Within the study of doping limits (r2SCAN+rVV10, against HSE06's band edges), PbIBr (space group Pnma) is found to have an n-type doping limit below the CBM of 0.83 eV. Within the study of doping limits (r2SCAN, against HSE06's band edges), tetragonal KMgSb (space group P4/nmm, #129) is found to have an n-type doping limit below the CBM of -0.121 eV and an E_F − E_V at the p-type doping limit of -0.59 eV. Within the study of doping limits (r2SCAN, against HSE06's band edges), BaAg2SnS4 (space group I222) is found to have an n-type doping limit below the CBM of 0.707 eV and an E_F − E_V at the p-type doping limit of -1.00 eV. Within the study of doping limits (r2SCAN, against HSE06's band edges), monoclinic BaSr3Sn4O12 (space group Pm, #6) is found to have an n-type doping limit below the CBM of -1.07 eV and an E_F − E_V at the p-type doping limit of 1.03 eV. Within the study of doping limits (r2SCAN+rVV10, against HSE06's band edges), triclinic Hg2CdO2(SeO4) (space group P-1, #2) is found to have an n-type doping limit below the CBM of -0.29 eV, an E_F − E_V at the p-type doping limit of 0.98 eV and a min(n-type doping limit below CBM, p-type doping limit above VBM) of -0.29 eV. Within the study of doping limits (r2SCAN, against HSE06's band edges), monoclinic Ga3AlN4 (space group Pm, #6) is found to have an n-type doping limit below the CBM of -0.84 eV, an E_F − E_V at the p-type doping limit of 0.27 eV and a min(n-type doping limit below CBM, p-type doping limit above VBM) of -0.84 eV. orthorhombic InAsSe (space group Pnma, #62) was studied in the study of doping limits (r2SCAN+rVV10, against HSE06's band edges), where its n-type doping limit below the CBM equals -0.09 eV and its E_F − E_V at the p-type doping limit equals -0.12 eV. triclinic MgNb4O10 (space group P1, #1) was studied in the study of doping limits (r2SCAN, against HSE06's band edges), where its n-type doping limit below the CBM equals 0.25 eV and its E_F − E_V at the p-type doping limit equals 0.49 eV. Within the study of doping limits (r2SCAN, against HSE06's band edges), orthorhombic La(CN2)F (space group Cmcm, #63) is found to have an n-type doping limit below the CBM of 0.31 eV and an E_F − E_V at the p-type doping limit of 2.01 eV. LiGe2N3 (space group Cmc21) was studied in the study of doping limits (r2SCAN, against HSE06's band edges), where its n-type doping limit below the CBM equals 0.49 eV, its E_F − E_V at the p-type doping limit equals 1.55 eV and its min(n-type doping limit below CBM, p-type doping limit above VBM) equals 0.49 eV. Within the study of doping limits (r2SCAN, against HSE06's band edges), α-AgVO3 is found to have an n-type doping limit below the CBM of 1.22 eV. Within the study of doping limits (r2SCAN, against HSE06's band edges), cubic Pr2Zr2O7 (space group Fd-3m, #227) is found to have an n-type doping limit below the CBM of 0.68 eV and an E_F − E_V at the p-type doping limit of 1.31 eV. Within the study of doping limits (r2SCAN+rVV10, against HSE06's band edges), Cd3Te2Se (space group Cc) is found to have an n-type doping limit below the CBM of -0.508 eV and an E_F − E_V at the p-type doping limit of -0.19 eV. Within the study of doping limits (r2SCAN+rVV10, against HSE06's band edges), monoclinic Cu2HgSiTe3S (space group Cm, #8) is found to have an n-type doping limit below the CBM of 0.37 eV, an E_F − E_V at the p-type doping limit of -0.24 eV and a larger of the n-type and p-type doping limits of 0.37 eV. Within the study of doping limits (r2SCAN, against HSE06's band edges), monoclinic CuNbO3 (space group C2/m, #12) is found to have an n-type doping limit below the CBM of 0.86 eV and an E_F − E_V at the p-type doping limit of 0.83 eV. Within the study of doping limits (r2SCAN+rVV10, against HSE06's band edges), monoclinic Ag2In2SiS6 (space group Cc, #9) is found to have an n-type doping limit below the CBM of 0.26 eV.